Formula  Space group  Theory  Longitudinal wave velocity of the polycrystalline aggregate [km/s]  Transverse elastic wave velocity in the polycrystal [km/s]  θD from the mean sound velocity [K]
Pd2GeSi  Fm-3m  MACE-MPA-0 (machine-learned potential)  3.932  0.713  98.04